Computed values

At the r2SCAN+rVV10 level, CsKAgNbS4 in Fdd2 shows a calculated band gap of 2.4 eV.
At the r2SCAN level, tetragonal WCaO4 in I4_1/a shows a calculated band gap of 4.6 eV.
According to r2SCAN, Cu4ZnAl in Pmmn has a calculated band gap of 0.0 eV.
According to HSE06, triclinic Nb20AlGdLi2O32 in P1 has a calculated band gap of 1.1 eV.
At the r2SCAN+rVV10 level, trigonal Rh12GaSb11Se12 in P3 shows a calculated band gap of 0.0 eV.
According to PBEsol, tetragonal GaBa3Te4Br in I4/mcm has a calculated band gap of 1.3 eV.
At the DD-r2SCANH level, rhombohedral MgSi2C2 in R-3m shows a calculated band gap of 1.1 eV.
According to HSE06, trigonal Ta2CSeS in P321 has a calculated band gap of 0.1 eV.
At the r2SCAN level, orthorhombic HfScC in Pnma shows a calculated band gap of 0.0 eV.
According to HSE06, rhombohedral Al12CuLi8Na3O24 in R-3m has a calculated band gap of 4.1 eV.
According to PBEsol, Ba4CaGe2 in C2/c has a calculated band gap of 0.0 eV.
At the r2SCAN level, monoclinic Ta3Sc2N7 in C2/m shows a calculated band gap of 0.8 eV.
According to HSE06, monoclinic In2Ag2Se3S in C2 has a calculated band gap of 1.2 eV.
At the HSE06 level, monoclinic Ga3AsS3 in Cm shows a calculated band gap of 2.7 eV.
At the HSE06 level, rhombohedral CmBN2 in R-3c shows a calculated band gap of 3.4 eV.
At the HSE06 level, orthorhombic Ga4As2O9 in Pmna shows a calculated band gap of 4.2 eV.
According to HSE06, hexagonal NbNaO2 in P6_3/mmc has a calculated band gap of 2.3 eV.
According to r2SCAN, tetragonal PdSiTe2 in I-42d has a calculated band gap of 0.0 eV.
According to HSE06, orthorhombic TiIn2ZnO6 in Ibca has a calculated band gap of 3.8 eV.
At the HSE06 level, trigonal Zr2PuLi6N6 in P-31m shows a calculated band gap of 2.5 eV.
At the HSE06 level, tetragonal CdMgSi2As4 in I-4 shows a calculated band gap of 1.9 eV.
At the r2SCAN level, orthorhombic Al2Be7Pd9 in Cmmm shows a calculated band gap of 0.0 eV.
According to r2SCAN, trigonal Nb3Ga4Na3N10 in P3m1 has a calculated band gap of 0.0 eV.
According to r2SCAN, tetragonal Mg2TeSe in I-42d has a calculated band gap of 3.0 eV.